Task: estimate the DD-PBE0 on HSE06 geometries result for Al-site Ni (NiAl) in corundum (Al2O3) (charge 0, spin 1/2, about C1 symmetry, nucleus: O with 3 Al at 1.88 to 2.00 Å and 1 Ni at 1.89 Å, 1.89 Å from the atom with the most spin).
Answer: ¹⁷O Fermi contact term 2.01 MHz, ¹⁷O anisotropic hfi parameter (A∥ − a)/2 6.35 MHz, eQV_zz/h at the ¹⁷O nucleus -4.95 MHz and local spin population from Voronoi analysis -0.047 electrons

Q: What does PBEsol on HSE06 geometries give for a complex of Hf-site Zr and Hf-site Lu (ZrHf–LuHf) in monoclinic HfO2 [P21/c, #14] (charge +1, spin 1, about C1 symmetry, nucleus: O with 2 Hf at 2.11 to 2.27 Å and 1 Lu at 2.25 Å, with the most spin)?
A: The ¹⁷O Fermi contact term is -9.89 MHz, the ¹⁷O anisotropic hfi parameter (A∥ − a)/2 is -31.2 MHz, the eQV_zz/h at the ¹⁷O nucleus is -6.47 MHz and the local spin population from Voronoi analysis is 0.486 electrons.

Q: What does HSE06 give for a complex of Zr-site Ta and Zr-site Sc (TaZr–ScZr) in m-ZrO2 (charge -1, spin 1/2, about C1 symmetry, nucleus: O with 1 Ta at 2.17 Å and 3 Zr at 2.17 to 2.28 Å, 2.17 Å from the atom with the most spin)?
A: The ¹⁷O Fermi contact term is 1.68 MHz, the ¹⁷O anisotropic hfi parameter (A∥ − a)/2 is -3.31 MHz, the eQV_zz/h at the ¹⁷O nucleus is -1.09 MHz, the ηQ is 0.67, the local spin population from Voronoi analysis is 0.034 electrons and the l = 1 component of the spin population in the atom's PAW sphere is 0.006 electrons.

Q: What does HSE06 give for Al on Hf's site next to Y on Zr's site in HfZrO4 [Pc] (polar orthorhombic phase, Hf and Zr in alternate (001) planes, charge -1, spin 1/2, about C1 symmetry, nucleus: O with 1 Al at 1.93 Å, 1 Hf at 2.37 Å and 1 Y at 2.45 Å, with the most spin) (remark: this charge is never the stable one)?
A: The ¹⁷O Fermi contact term is -49.0 MHz, the ¹⁷O anisotropic hfi parameter (A∥ − a)/2 is -123 MHz, the eQV_zz/h at the ¹⁷O nucleus is -13.4 MHz, the ηQ is 0.31, the local spin population from Voronoi analysis is 0.811 electrons and the local s-channel spin population (PAW-sphere projection) is 0.012 electrons.